Simulation summary

formula  space group  case  measured  theory  remark  work function Φ [eV]
VC  P-6m2  (11-20) surface, 8.4 Å film  VC (Fm-3m): work function 3.85 eV (298 K)  r2SCAN meta-GGA  doubtful  4.17
(100)-oriented As1 Ta1 surface  No. 109  5.1 Å slab  -  DFT-LDA  -  4.92
Mo2NiB2  Immm  (010) surface, 9.0 Å film  -  DFT (PBE)  -  5.10
Zr4PtZn  -  (100) film, about 11 Å thick ({001} on the underlying tetragonal axes), with Ti for the outermost Zr  -  DFT (PBEsol)  -  3.85
(100)-oriented Mn1 Na1 P1 surface  No. 129  3.8 Å slab  -  DFT (PBE)  -  2.95
CoAg  -  (11-20) film, about 8 Å thick  -  DFT (PBEsol)  -  4.29
Mo1 Nb1 Se4  No. 8  two-dimensional crystal, number of layers: 2  -  r2SCAN+rVV10  -  5.73
Mo1 Re1 Se4  No. 8  two-dimensional crystal, number of layers: 2  -  optB88-vdW  -  4.25